orthorhombic Al2AsGaP2 (Imm2) | GGA-PBE | directional harmonic mean hole mass ⟨1/mh*⟩⁻¹ 0.257 m_e
cubic indium trifluoride (Pm-3m), biaxially strained by -3% in the (110) plane | PW91 (remark: doubtful) | directional harmonic mean hole mass ⟨1/mh*⟩⁻¹ 2.688 m_e
GeTi3O8 (Pmmm), on the lattice of HfTi3O8 | GFN1-xTB (tight binding) | directional harmonic mean hole mass ⟨1/mh*⟩⁻¹ 0.935 m_e
Cl4F2Zr3, 2D form, uniaxial ΔL/L0 = -0.75% along the in-plane direction orthogonal to a shortest lattice vector | PW91 | directional harmonic mean hole mass ⟨1/mh*⟩⁻¹ 0.516 m_e